Simulation summary

Compound; Space group; System; Theory; Remark; Result
gas-phase reaction WCl5 + Si(OSiH3)3 → WCl4 + SiCl(OSiH3)3; -; "second reactant: a molecular model of an E′ centre, which is a threefold Si with an unpaired electron; surface modeled: silica"; PW6B95-D3(BJ)//ωB97X-D3(BJ); "not checked against measurements; strong spin-orbit coupling is left out"; enthalpy change from reactants to products at 298 K -234.5 kJ mol⁻¹
adsorbate-free α-quartz SiO2(0001) closed by ≡Si-O-Si≡ bridges; -; "band of the rock of CH3 bonded to N (mixed with the antisymmetric N-C stretch of CH3 bonded to N; the 4th highest in wavenumber of 4 such; one mode per cell) at the reacting site after the step SiMe3(NMe2) → SiMe3* + NMe2*, cell covering 1.4 square nanometres"; rev-vdW-DF2; "not checked against measurements; the product may have lower forms"; infrared intensity per cell for polarization perpendicular to the surface 1.0 km/mol
wurtzite GaN; P63mc; F on N's site next to P on N's site, charge +2, Cs symmetry, atom: the defect's F, with 4 Ga as neighbours; r²SCAN; -; "Einstein frequency along the stiffest axis (all other atoms fixed) 265 1/cm; ν̃_E (intermediate-stiffness axis, all other atoms fixed) 227 1/cm; ν̃_E (softest axis, all other atoms fixed) 206 1/cm"
hexagonal La2O3; P-3m1; N–N defect pair (N_{O}–N_{O}), charge -1, spin 1/2, on the O site with 6 La at a mean 2.73 Å and the O site with 4 La at a mean 2.39 Å, about Cs symmetry, nucleus: La with 6 O at 2.35 to 2.74 Å and 1 N at 2.74 Å, 2.74 Å from the atom with the most spin, mean of 2 alike; r2SCAN on HSE06 geometries; this charge is never the stable one; Voronoi atomic spin population ρ 0.011 electrons